DFT results

According to HSE06, an In substitutional on Hf paired with a Cu interstitial (In_{Hf}–Cu_{i}) in monoclinic HfO2 (P21/c, monoclinic) (charge -1, spin 1/2, about C1 symmetry, nucleus: Cu with 3 O at 1.96 to 2.27 Å, 1 In at 2.58 Å and 3 Hf at 2.58 to 2.76 Å, part of the defect and with the most spin) (remark: not checked against measurements; this charge is never the stable one) has a copper-63 quadrupolar coupling constant of -45.9 MHz and a quadrupolar asymmetry parameter ηQ of 0.45.
According to r²SCAN on HSE06 geometries, a Cu substitutional on Si (Cu_{Si}) in β-SiC (3C polytype, charge -1, spin 1, about C3v symmetry, nucleus: Cu with 4 C at 1.99 to 2.02 Å, part of the defect and with the most spin) (remark: not checked against measurements) has a copper-63 quadrupolar coupling constant of 69.5 MHz.
At the DD-PBE0 on HSE06 geometries level, a C substitutional on O paired with a Cu interstitial (C_{O}–Cu_{i}) in corundum (Al2O3) (charge 0, spin 1/2, about C1 symmetry, nucleus: Cu with 1 C at 1.91 Å, 5 O at 2.04 to 2.10 Å and 2 Al at 2.21 to 2.23 Å, part of the defect and with the most spin) (remark: not checked against measurements) shows a copper-63 quadrupolar coupling constant of -43.9 MHz.